monoclinic CoLiNaO3 [C2/c, #15] was studied in r2SCAN+U, where its electron density of states mass equals 4.9 m_e, its effective density of conduction states at 300 K equals 2.7e+20 per cm³, its distance to the next conduction band of its spin equals 0.62 eV, its hole mass equals 2.6 m_e, its hole density of states mass equals 5.4 m_e and its effective density of valence states at 300 K equals 3.2e+20 per cm³.

hexagonal CoDy6Te2 [P-62m, #189] was studied in r2SCAN+rVV10, where its net moment without 4f moments equals 2.22 μB per formula unit, its magnetisation without 4f moments equals 0.11 T and its spin polarisation at Fermi level percent without 4f moments equals -11.